DFT results

cubic La₃Sb in Pm-3m | DFT-r2SCAN | a 5.002 angstrom
SnGe4Si in Pm, neutral Si-on-Ge antisite (site 2 of 8), 24-atom cell | DFT-PBEsol | electronic DOS in a window of about ±0.4 eV centered on the Fermi energy 0.078 states/eV per atom
monoclinic Ir₂P₃N in P2₁ | DFT-r2SCAN | me* 1.43 m_e
monoclinic ScCu₉In₂ in C2/m, V_{In}⁰, 36-atom cell, from the pure elements | DFT-PBEsol (remark: doubtful) | E_f 1.5 eV
rhombohedral Hf₃NbMo₂N₆ in R3, V_{Hf}⁰ (site 1 of 3), 48-atom cell | DFT-PBEsol | electronic DOS in a window of about ±0.4 eV centered on the Fermi energy 0.354 states/eV per atom
WMo4Si3 in I4/mcm, (101) surface, 10.9 Å film | DFT-HSE06 | electronic DOS in a window of about ±0.2 eV centered on the Fermi energy 0.522 states/eV per atom
SrCa2MgAu4 in R-3m, (10-10) surface, 5.7 Å film | DFT-PBEsol | γ_surf 0.7 J m-2
AgAsO2 in C2 | MACE-MPA-0 (machine-learned potential) | mean atomic volume 18 Å^3/atom